DFT results

compound; system; functional; remark; E(0/-2) − EV in terms of the 4H-SiC valence band edge [eV]
near-interfacial C_i defect in the SiO₂-on-4H-SiC(112̄0) structure; 0.9 Å into the 4H-SiC from interface 1, bonded to 1 C + 2 Si at charge +2, bonded to 1 C + 3 Si at charge -2; r²SCAN; "one site in one model; one charge is only metastable; a lower state of another sort isn't counted; the defect moves or rebonds away from this site; not converged with the cell's size; the same calculation in HSE06 missed its lab check"; 3.04